Calculated properties

vertical SnSb2Te4/Sb2Te2Se heterostructure of monolayers by HSE06 with r2SCAN's spin-orbit shift -> calculated lower sheet's gap 0.762 eV, calculated upper sheet's gap 0.585 eV
vertical PtSTe/MoSSe heterostructure of monolayers by HSE06 with r2SCAN's spin-orbit shift -> calculated lower sheet's gap 1.938 eV, calculated upper sheet's gap 1.230 eV
vertical GeS/MoO3 heterostructure of monolayers by HSE06 with r2SCAN's spin-orbit shift (remark: unreliable, as it has next to no gap) -> calculated lower sheet's gap 3.037 eV, calculated upper sheet's gap 2.380 eV
vertical arsenene/WSTe heterostructure of monolayers by HSE06 with r2SCAN's spin-orbit shift -> calculated lower sheet's gap 1.649 eV, calculated upper sheet's gap 2.117 eV
vertical Sb2Te2Se/InSe heterostructure of monolayers by HSE06 with r2SCAN's spin-orbit shift -> calculated lower sheet's gap 2.388 eV, calculated upper sheet's gap 0.762 eV
PtS2 on MoSTe by HSE06 with r2SCAN's spin-orbit shift -> calculated lower sheet's gap 1.490 eV, calculated upper sheet's gap 2.621 eV
vertical arsenene/PtO2 heterostructure of monolayers by HSE06 with r2SCAN's spin-orbit shift -> calculated lower sheet's gap 3.429 eV, calculated upper sheet's gap 2.117 eV
vertical PtSSe/PtTeS heterostructure of monolayers by HSE06 with r2SCAN's spin-orbit shift -> calculated lower sheet's gap 1.230 eV, calculated upper sheet's gap 2.111 eV
vertical HfSSe/WS2 heterostructure of monolayers by HSE06 with r2SCAN's spin-orbit shift -> calculated lower sheet's gap 2.044 eV, calculated upper sheet's gap 1.411 eV
vertical PtTe2/PtSeS heterostructure of monolayers by HSE06 with r2SCAN's spin-orbit shift (remark: unreliable, as it has next to no gap) -> calculated lower sheet's gap 2.111 eV, calculated upper sheet's gap 0.646 eV
vertical SnSe2/ZrSe3 heterostructure of monolayers by HSE06 with r2SCAN's spin-orbit shift -> calculated lower sheet's gap 1.222 eV, calculated upper sheet's gap 1.452 eV
vertical PtSeS/WTeSe heterostructure of monolayers by HSE06 with r2SCAN's spin-orbit shift -> calculated lower sheet's gap 1.493 eV, calculated upper sheet's gap 2.111 eV
MoSeS on In2Se3-oct by HSE06 with r2SCAN's spin-orbit shift -> calculated lower sheet's gap 1.504 eV, calculated upper sheet's gap 1.938 eV
vertical HfSe3/PtTe2 heterostructure of monolayers by HSE06 with r2SCAN's spin-orbit shift (remark: unreliable, as it has next to no gap) -> calculated lower sheet's gap 0.646 eV, calculated upper sheet's gap 1.053 eV
vertical PtSeS/Mo0.75W0.25Te2 heterostructure of monolayers by HSE06 with r2SCAN's spin-orbit shift -> calculated lower sheet's gap 1.328 eV, calculated upper sheet's gap 2.111 eV
GeS on MoS2 by HSE06 with r2SCAN's spin-orbit shift -> calculated lower sheet's gap 2.074 eV, calculated upper sheet's gap 2.380 eV
vertical PtS2/WSSe heterostructure of monolayers by HSE06 with r2SCAN's spin-orbit shift -> calculated lower sheet's gap 1.904 eV, calculated upper sheet's gap 2.621 eV
vertical WSSe/ZrSe2 heterostructure of monolayers by HSE06 with r2SCAN's spin-orbit shift -> calculated lower sheet's gap 1.075 eV, calculated upper sheet's gap 1.904 eV
vertical In2Se3-tet/MgAl2Se4 heterostructure of monolayers by HSE06 with r2SCAN's spin-orbit shift -> calculated lower sheet's gap 2.101 eV, calculated upper sheet's gap 1.504 eV
vertical ZrNI/MoSe2 heterostructure of monolayers by HSE06 with r2SCAN's spin-orbit shift -> calculated lower sheet's gap 1.795 eV, calculated upper sheet's gap 1.168 eV
vertical PtTe2/HfSeS heterostructure of monolayers by HSE06 with r2SCAN's spin-orbit shift (remark: unreliable, as it has next to no gap) -> calculated lower sheet's gap 1.411 eV, calculated upper sheet's gap 0.646 eV
PtSeS on BiOBr by HSE06 with r2SCAN's spin-orbit shift -> calculated lower sheet's gap 3.083 eV, calculated upper sheet's gap 2.111 eV
vertical WSeS/In2Se3-oct heterostructure of monolayers by HSE06 with r2SCAN's spin-orbit shift -> calculated lower sheet's gap 1.504 eV, calculated upper sheet's gap 1.904 eV
vertical MoTeS/MoTe2 heterostructure of monolayers by HSE06 with r2SCAN's spin-orbit shift -> calculated lower sheet's gap 1.367 eV, calculated upper sheet's gap 1.490 eV